Calculations on RuRh8 (100) (I4/mmm) (4.0 Å thick film) with DFT-HSE06 (remark: doubtful: it includes the strain energy of another functional's geometry) yield a surface energy per unit area of 2.41 J/m². Calculations on Zr5NiZn4 (110) (P4/mmm) (9.2 Å thick film) with DFT-PBEsol yield a surface energy per unit area of 1.82 J/m². With DFT-r2SCAN, we obtain for V3PN (110) (Cmcm) (11.7 Å thick film) a surface energy per unit area of 2.23 J/m². With DFT-r2SCAN, we obtain for Ta3IrRh2 (101) (P4/mmm) (8.3 Å thick film) a surface energy per unit area of 2.92 J/m². With DFT (LDA), we obtain for IrSnSe (100) (P21/c) (11.8 Å thick film) (remark: doubtful: it includes the strain energy of another functional's geometry) a surface energy per unit area of 1.40 J/m². With DFT-PBEsol, we obtain for AgIn12Bi6 (0001) (R-3) (9.2 Å thick film) (remark: doubtful: the cells may differ in a second way, such as a distortion that only some of them made, so their differences needn't come from the stated change) a surface energy per unit area of 0.41 J/m². Calculations on CoNi2Ga6 (10-10) (P-3m1) (3.5 Å thick film) with DFT-r2SCAN yield a surface energy per unit area of 1.47 J/m². Calculations on Ba3AlN3 (11-20) (P63/m) (8.0 Å thick film) with DFT-r2SCAN yield a surface energy per unit area of 0.89 J/m². Calculations on NbPtGe (010) (P21/m) (3.9 Å thick film) with DFT-HSE06 (remark: doubtful: it includes the strain energy of another functional's geometry) yield a surface energy per unit area of 1.81 J/m². With optB88-vdW, we obtain for SrCo2Ga2 (100) (P4/nmm) (10.4 Å thick film) (remark: doubtful: it includes the strain energy of another functional's geometry) a surface energy per unit area of 1.32 J/m². Calculations on the (010) surface of Cd2SeTe (Cm) (4.5 Å film) with DFT-PBEsol yield a surface energy per unit area of 0.23 J/m². With DFT-PBEsol, we obtain for ordered Cs0.5Li0.5CuBr2 (100) (I222) (9.8 Å thick film) a surface energy per unit area of 0.23 J/m². Calculations on Y2NiF8 (110) (C2/m) (11.0 Å thick film) with DFT-r2SCAN yield a surface energy per unit area of 1.13 J/m². Calculations on ordered Mg0.25Zn0.75Se0.25Te0.75 (010) (Cm) (4.3 Å thick film) with HISS (remark: doubtful: it includes the strain energy of another functional's geometry) yield a surface energy per unit area of 0.24 J/m². With DFT-r2SCAN, we obtain for Fe2Co (10-10) (P-3m1) (10.3 Å thick film) a surface energy per unit area of 2.90 J/m². Calculations on ordered In0.2Ga0.8As (100) (I-4m2) (6.1 Å thick film) with DFT-HSE06 yield a surface energy per unit area of 0.68 J/m².